DFT results

BaSi (Cmcm) / optB88-vdW (remark: doubtful) / mean Fermi speed: 3.040 10⁵ m/s
HfZrN₂ (P-6m2, #187), uniaxially strained by +3.6% along [0001], zero transverse strain / vdW-DF-C09 (remark: doubtful) / mean Fermi speed: 5.602 10⁵ m/s
B2 CoFe (Pm-3m, #221) / DFT-PBEsol / mean Fermi speed: 4.009 10⁵ m/s / near-EF spin polarization: -55.24 % / largest local spin magnetic moment μ_spin: 2.766 μ_B / energy difference ΔE with respect to the P2/c phase: -58.59 meV atom⁻¹; vs expt.: ordered moment = 3 μB (B2, for Fe, ordered alloy, approximate value, polarised neutron diffraction)
dhcp silver, input structure in space group P63/mmc / PBE+D3(BJ) (remark: doubtful) / mean Fermi speed: 13.70 10⁵ m/s
hcp lanthanum (P6₃/mmc, #194) / AM05 / mean Fermi speed: 3.493 10⁵ m/s
tantalum nitride (P6₃mc, #186) / DFT-PBE (remark: doubtful) / mean Fermi speed: 2.723 10⁵ m/s
TiWN₂ (P-6m2, #187), (0001) in-plane biaxial strain of +2%, no out-of-plane cell relaxation / DFT (r2SCAN) / mean Fermi speed: 2.584 10⁵ m/s
ThZn₂ (P6/mmm, #191), using the ThNi₂ cell parameters / DFT-PBEsol (remark: doubtful) / mean Fermi speed: 3.684 10⁵ m/s
NaSn3 (Pm-3m), +2.4% uniaxial strain along [001] / DFT-PBEsol (remark: doubtful) / mean Fermi speed: 6.959 10⁵ m/s / elastic strain energy: 1.638 meV atom⁻¹
rhombohedral antimony, at 6 gigapascals / PBE+SOC / mean Fermi speed: 6.714 10⁵ m/s
Ag₃Pt (Pm-3m, #221), +2.25% equibiaxial strain in (001) / MS2 / mean Fermi speed: 8.584 10⁵ m/s
Ce₂TeS (P4/mmm, #123), (100) in-plane biaxial strain of +1%, no out-of-plane cell relaxation / DFT-PBEsol / mean Fermi speed: 0.965 10⁵ m/s / largest local spin magnetic moment μ_spin: 0.736 μ_B / elastic strain energy: 2.793 meV atom⁻¹ / avg. in-plane stress (+ = tension): 1.561 GPa
tin (Pm-3m, #221) / PBEsol+D3(BJ) / mean Fermi speed: 13.55 10⁵ m/s / Hill shear modulus: 17.26 GPa / E_Hill: 47.33 GPa / stiffness matrix element C11: 157.8 GPa / stiffness matrix element C12: 13.09 GPa / stiffness matrix element C44: 2.50 GPa; vs expt.: Sn (I41/amd): Young's modulus = 50 GPa (293 K, annealed); Sn (tetragonal, I41/amd): shear modulus = 18.4 GPa
CoNiGeSi (P4mm) / DFT-PBEsol / mean Fermi speed: 3.326 10⁵ m/s
zirconium diselenide (Fm-3m, #225) / optB88-vdW / mean Fermi speed: 2.953 10⁵ m/s / stiffness matrix element C11: 166.4 GPa / stiffness matrix element C12: 48.50 GPa / stiffness matrix element C44: -5.94 GPa
ZrS (P63/mmc) / revPBE (remark: doubtful) / mean Fermi speed: 3.551 10⁵ m/s
Ag₂CoAl (P4/mmm, #123), at 6 gigapascals / WC / mean Fermi speed: 3.192 10⁵ m/s
AlB2-type calcium disilicide (P6/mmm, #191) / DFT-PBEsol (remark: doubtful) / mean Fermi speed: 6.523 10⁵ m/s
CuSnO2 (P4mm) / rev-vdW-DF2 (remark: doubtful) / mean Fermi speed: 3.655 10⁵ m/s
Mg₂CdPb (F-43m, #216), using the Li₂CdPb cell parameters / DFT-PBEsol (remark: doubtful) / mean Fermi speed: 8.803 10⁵ m/s
InAlNSb (R3m, #160), +1.5% shear deformation between [0001] and [1-100] / WC (remark: doubtful) / mean Fermi speed: 3.973 10⁵ m/s
L10 AuNi / DFT-PBE (remark: doubtful) / mean Fermi speed: 2.602 10⁵ m/s
MgIn (P-6m2) / DFT (LDA) (remark: doubtful) / mean Fermi speed: 11.67 10⁵ m/s
BAlNSb (R3m, #160), at 4 gigapascals / DFT-PBEsol (remark: doubtful) / mean Fermi speed: 11.39 10⁵ m/s
AuCd (P-6m2) / DFT-PBE (remark: doubtful) / mean Fermi speed: 11.98 10⁵ m/s
NiAs-type molybdenum mononitride / DFT-PBE (remark: doubtful) / mean Fermi speed: 3.463 10⁵ m/s
NiCu (C2/m, #12), uniaxial strain ε = +2.4% along [010] / DFT (r2SCAN) / mean Fermi speed: 2.352 10⁵ m/s / elastic strain energy: 3.295 meV atom⁻¹ / uniaxial tensile stress (negative in compression): 3.969 GPa
cuprous aluminate (P3m1, #156) / LAK / mean Fermi speed: 1.142 10⁵ m/s
ThCo2 (P6/mmm) / DFT-PBEsol / mean Fermi speed: 1.443 10⁵ m/s
FePt₂Ni (P4/mmm, #123) / DFT (LDA) (remark: doubtful) / mean Fermi speed: 3.030 10⁵ m/s
InAlAsN (Pmm2, #25), +1.5% equibiaxial strain in (001) / PBE+D3 / mean Fermi speed: 7.306 10⁵ m/s
SnVGe₂ (Pmm2, #25) / DFT-PBEsol (remark: doubtful) / mean Fermi speed: 2.487 10⁵ m/s